formula & functional & W$_{sep}$ [J/m2] & minimum distance across the interface d$_{min}$ [Å] & contact potential difference (CPD) [eV] \\
\hline
P-6m2 WC(11-20) on P63/mmc ZrNi3(10-10) & r2SCAN+rVV10 & 4.81 & 2.16 & -0.0497 \\